Computed values

At the r2SCAN+rVV10//rev-vdW-DF2 level, CH3OH* + Br* → CH3O* + HBr* over Mo(110) at an Br precoverage of 5.3 per nm² (A = 1.12 nm²) (remark: the same calculation in rev-vdW-DF2 missed its lab check on clean surfaces' barriers; the layer rearranges into a higher form than its reference, and a lower one may exist) shows an activation energy relative to the separately adsorbed reactants of 1.45 eV and a reverse activation barrier from the separately adsorbed products of 0.59 eV.

According to RPBE//rev-vdW-DF2, cyclo[C(C(CH2)(CH3))CHCHC(CH3)(O)CHCH]_ad + O_ad → cyclo[C(C(CH)(CH3))CHCHC(CH3)(O)CHCH]_ad + OH_ad on the (10-11) surface of Ru has an activation energy relative to the separately adsorbed reactants of 1.60 eV.